* the reaction Ru(acac)2(CO)* → Ru(acac)(CO)* + acac* on Ru(0001), acac: acetylacetonate: RPBE//rev-vdW-DF2 (remark: this method puts whole depositions too far uphill) reaction energy with each species adsorbed separately -1.04 eV